Q: What does rev-vdW-DF2 give for an ordered monolayer of the phosphonic acid C4H11O3P (R-PO(OH)2 → RPO3H* + ½ H2, R = butyl) on clean copper (110) surface (packing density 4.46 molecules/nm², 2 per supercell)?
A: The number of gauche bonds in the tails is 0 per cell, the mean number of bonds to the surface is 2.5 per molecule and the mean bond length from the molecule's O to the surface's Cu is 2.02 Å.

Q: What does rev-vdW-DF2 give for an ordered monolayer of the phosphonic acid C4H11O3P (R-PO(OH)2 → RPO3* + H2, R = butyl) on clean rhodium (111) surface (packing density 4.02 molecules/nm², 1 per supercell)?
A: The number of gauche bonds in the tails is 0 per cell, the mean number of bonds to the surface is 3 per molecule and the mean bond length from the molecule's O to the surface's Rh is 2.03 Å.

Task: estimate the rev-vdW-DF2 result for an ordered monolayer of the amine C4H11N (R-NH2 → RNH2*, R = butyl) on bare RuAl(110) (3.99 molecules per nm², 1 per cell) (remark: r2SCAN+rVV10's magnetism here may be an artefact).
Answer: number of gauche bonds in the tails 0 per cell, mean number of bonds to the surface 1 per molecule and bond length from the molecule's N to the surface's Ru 2.24 Å

Task: estimate the rev-vdW-DF2 result for an ordered monolayer of the alcohol C12H26O (R-OH → RO* + H*, R = dodecyl, H* on a surface anion) on bare rutile TiO2(110) (5.23 molecules per nm², 2 per cell) (remark: sensitive to the slab's thickness; not every molecule is bonded to the surface; protons moved, so the layer isn't quite the equation's product).
Answer: number of gauche bonds in the tails 0 per cell, mean number of bonds to the surface 0.5 per molecule and bond length from the molecule's O to the surface's Ti 1.86 Å